DFT results

HSE06 predicts that CaMnNb2N4 [No. 63] has a calculated band gap of 0.00 eV.
HSE06 predicts that NaFe2O3 [No. 11] has a calculated band gap of 1.20 eV.
r²SCAN predicts that Sr2Co2GaC [No. 71] has a calculated band gap of 0.00 eV.
r2SCAN+U predicts that FeSb3(PO4)4 [No. 6] has a calculated band gap of 1.05 eV.
HSE06 gives CaZnH4 [No. 63] a calculated band gap of 4.11 eV.
HSE06 predicts that K3PbPu3S8 [R-3m] has a calculated band gap of 0.57 eV.
HSE06 predicts that Cs2UBr5Cl [No. 107] has a calculated band gap of 3.09 eV.
r²SCAN gives Rb2TiF6 [P63mc] a calculated band gap of 5.59 eV.
HSE06 gives C12H9Cl2N5OZn2 [No. 15] a calculated band gap of 4.22 eV.
r2SCAN+rVV10 gives RaVSeS2 [Amm2] a calculated band gap of 0.00 eV.
r2SCAN+rVV10 predicts that C21H16OS [No. 2] has a calculated band gap of 2.76 eV.
HSE06 gives CaIr2GaAs [No. 129] a calculated band gap of 0.00 eV.
HSE06 gives ZrOSe [No. 198] a calculated band gap of 2.95 eV.
HSE06 predicts that CsK2Tl3F6 [No. 12] has a calculated band gap of 4.33 eV.
HSE06 gives GdRuO3 [No. 62] a calculated band gap of 1.72 eV.
HSE06 gives Cu7Mn11O24 [No. 12] a calculated band gap of 0.38 eV.
HSE06 predicts that LaO2 [No. 2] has a calculated band gap of 2.29 eV.
HSE06 predicts that Ca4VF10 [C2/m] has a calculated band gap of 3.80 eV.
HSE06 gives Ce4AsTe3 [No. 139] a calculated band gap of 0.00 eV.
HSE06 predicts that KHgPd2F8 [No. 2] has a calculated band gap of 0.31 eV.
HSE06 predicts that Ba3CeU2O9 [No. 156] has a calculated band gap of 2.01 eV.
HSE06 predicts that CsNa5Se3 [No. 63] has a calculated band gap of 2.90 eV.
HSE06 predicts that gallium(III) selenite [No. 176] has a calculated band gap of 5.67 eV.
HSE06 gives PtSeS [No. 156] a calculated band gap of 0.55 eV.
HSE06 gives LaBiTe [No. 129] a calculated band gap of 0.00 eV.
r²SCAN predicts that Ag7Zn2Ga3 [No. 10] has a calculated band gap of 0.00 eV.
HSE06 gives Na3LiZr2O6 [No. 12] a calculated band gap of 6.07 eV.
r²SCAN gives TaFe2Pt [No. 119] a calculated band gap of 0.00 eV.
HSE06 predicts that monoclinic potassium trifluorochromate(II) has a calculated band gap of 3.71 eV.
HSE06 gives Cu2NiCr3Se8 [No. 166] a calculated band gap of 0.00 eV.
r²SCAN gives Sc4FeAu3 [No. 123] a calculated band gap of 0.00 eV.
HSE06 gives C12H19CuN5O2S [No. 2] a calculated band gap of 2.98 eV.